{"formula": "Cu5Al2B3S10", "sg": "C2", "xc": "GGA-PBE", "V/N [Å3/atom]": 16.0}
{"formula": "cesium gold oxide CsAu3O2", "sg": "P-3m1", "xc": "r²SCAN", "formation energy [eV per atom]": -0.46}